Computed values

Within ωB97X-D3(BJ), the product complex for the gas-phase ligand-exchange reaction BH(CH3)2 + AlH3 → BH2CH3 + AlH2(CH3) (spin multiplicity 1) is found to have a H–Al Mayer BO (additional inter-reactant bond) of 0.44 and a Hirshfeld fragment charge (first reactant) of -0.27 e.